crystal & space group & theory & result & experimental value \\
\hline
SeO2 & Ama2 & r²SCAN & energy of formation -0.69 eV/atom & SeO2 (P42/mbc): formation enthalpy = -236.1 kJ/mol (298 K) \\
trigonal Be₂MnN₂ & P3̄m1 & r²SCAN & shear modulus 115 GPa; Young's modulus 290 GPa & - \\